Simulation summary

Formula & Symmetry & System & Method & Remark & Surface energy σ [J m⁻²] \\
\hline
LaPdGa4(110) & Cmcm & d_slab = 12.5 Å & PET-OMat-S (machine-learned potential) & - & 0.85 \\
Mn8N(111) & Fm-3m & d_slab = 4.1 Å & PBEsol & doubtful & 3.23 \\